[r2SCAN on HSE06 geometries] bixbyite In2O3 (Ia-3), vacancy on the In sublattice (V_In), charge +1, spin 1, on the In site with 6 O at a mean 2.19 Å, about C1 symmetry, nucleus: In with 6 O at 2.12 to 2.47 Å, 4.17 Å from the atom with the most spin, mean of 2 alike (remark: a lower, rearranged state exists; the state is in doubt): NQCC of ¹¹⁵In = 199 MHz, spin density integrated over the atom's Voronoi cell = -0.001 electrons